Computed values

ωB97M-V/SMD//B3LYP-D4 gives the 1st TS of Zr-O scission in ZrO2 wet etching (etchant H3PO4, water solvent, cluster model Zr(OH)3-OZr(OH)3) (3 further explicit waters, etchant at 1 mol/L, a path on which the metal first binds the new group; at this point: Zr-O forms) a WBI(Zr–O_leaving) of 0.85, an IAO net charge q(Zr) of the central atom of 1.79 e, a leaving O atom charge (IAO) of -0.81 e and a Wiberg index for the partially formed Zr-O bond of 0.07.

ωB97M-V/SMD//B3LYP-D4 predicts that the first intermediate in the aqueous cleavage of the Zr-O bond of Zr(OH)2F-OZr(OH)3 (a cluster model of ZrO2) by H2O2 (keeping its O-O bond) (3 further explicit waters, etchant at 1 mol/L, a path on which the metal first binds the new group; at this point: with the bond whole and a new group other than water on the metal) has a WBI(Zr–O_leaving) of 0.53, an IAO net charge q(Zr) of the central atom of 1.79 e and a leaving O atom charge (IAO) of -0.83 e.

ωB97M-V/SMD//B3LYP-D4 gives the INT2 structure on the aqueous-phase pathway for Zr–O scission of ZrF3-OZr(OH)3 (a molecular model of ZrO2) by the HF2⁻ anion (3 further explicit waters, etchant at 1 mol/L, a path on which the metal first binds the new group; at this point: with the bond whole and a new group other than water on the metal) a WBI(Zr–O_leaving) of 0.72, an IAO net charge q(Zr) of the central atom of 1.82 e and a leaving O atom charge (IAO) of -0.85 e.